Simulation summary

La2PdAgZn4 (space group Amm2, no. 38)
functional: DFT-r2SCAN
nearest neighbours (Zn–Zn): 2.57 Å
nearest neighbours (Pd–Zn): 2.73 Å
nearest neighbours (Ag–Zn): 2.76 Å
nearest neighbours (La–Pd): 2.87 Å
nearest neighbours (La–Ag): 2.96 Å

Li2YbVF8 (space group I-4, no. 82)
functional: r²SCAN+U
electrons per atom (filled shells, Yb 5d): 0.9
band centre from the valence band top (filled shells, Yb 5d): -4.99 eV
electrons per atom (filled shells, Yb 4f): 13
band centre from the valence band top (filled shells, Yb 4f): -1.77 eV
electrons per atom (filled shells, V 3d): 2.9
band centre from the valence band top (filled shells, V 3d): -2.19 eV

YbAu2In (space group Fm-3m)
functional: DFT-r2SCAN
shear modulus: 20.0 GPa
Young's modulus: 55.7 GPa
Poisson ratio: 0.39
density: 13.5 g/cm³
hydrostatic bulk modulus: 85.1 GPa
universal anisotropy index: 0.57

NbPd9Au2 (space group P4/mmm, no. 123)
functional: DFT-r2SCAN
states at the Fermi level per eV per atom of its element (Nb 4d): 0.92
states at the Fermi level per eV per atom of its element (Pd 4d): 0.72
states at the Fermi level per eV per atom of its element (Au 5d): 0.27

Ca2CuAu3Ga4 (space group P-4m2)
functional: DFT-r2SCAN
width of hyperbolic range: 0.00 eV
mean interband ε2 from 800 to 2500 nm: 39

Li2ZrBr6 (space group P-31m, no. 162)
functional: DFT-HSE06
theoretical band gap: 3.80 eV

BaAu6Si (space group R-3m, no. 166)
functional: DFT-r2SCAN
energy of formation: -0.36 eV per atom

CuSc4N3 (space group P63/mmc)
functional: DFT-r2SCAN
volume: 13.1 Å³ per atom

Rb2Ge2S5 (space group C2/c, no. 15)
functional: DFT-HSE06
theoretical band gap: 3.58 eV

CsTc(SO4)2 (space group P-3, no. 147)
functional: DFT-r2SCAN
mean Bader charge (Cs): 0.93 e
mean Bader charge (Tc): 1.91 e
mean Bader charge (S): 4.07 e
mean Bader charge (O): -1.37 e

ScGaAl6 (space group Cmmm, no. 65)
functional: DFT-r2SCAN
field gradient Vzz (Sc): 1.25 ×10²¹ V/m²
field gradient's asymmetry (Sc): 0.73
quadrupole coupling size (Sc): 6.66 MHz
highest NQR line (Sc): 1.35 MHz
field gradient Vzz (Ga): -4.71 ×10²¹ V/m²
field gradient's asymmetry (Ga): 0.18

Mg6ZnGa (space group I4/mmm, no. 139)
functional: DFT-r2SCAN
bulk modulus: 45 GPa

YRh2IrC (space group P4/mmm, no. 123)
functional: DFT-r2SCAN
interband ε2 (0.5 eV): 31
interband ε2 (0.75 eV): 35
interband ε2 (1 eV): 22
interband ε2 (1.25 eV): 19
interband ε2 (1.5 eV): 22
interband ε2 (2 eV): 27

Y2Ru5SiB2 (space group P4/mbm, no. 127)
functional: DFT-r2SCAN
theoretical band gap: 0.00 eV

K2FeC4O4 (space group Fddd, no. 70)
functional: DFT-r2SCAN
shear modulus: 7.8 GPa
Young's modulus: 21.1 GPa
Poisson ratio: 0.35
density: 2.23 g/cm³
hydrostatic bulk modulus: 22.1 GPa
universal anisotropy index: 0.65

Sr3Au3In8 (space group Immm, no. 71)
functional: DFT-r2SCAN
reflectance (450 nm): 66 %
reflectance (550 nm): 62 %
reflectance (633 nm): 61 %
reflectance (650 nm): 62 %